Calculated properties

YHf2Zr3N6 (space group C2/m), (100) surface, 20.6 Å film / r2SCAN / electronic DOS in a window of about ±0.2 eV centered on the Fermi energy 0.298 states/eV per atom
TaNbIn (space group I4mm, No. 107), (100) surface plane, 6.9 Å film / r2SCAN+rVV10+SOC / electronic DOS in a window of about ±0.2 eV centered on the Fermi energy 1.010 states/eV per atom